SrPtCl6 (R-3m)
functional: PET-OMat-S (machine-learned potential)
remark: doubtful: it includes the strain energy of another functional's geometry
enthalpy of formation: -1.37 eV per atom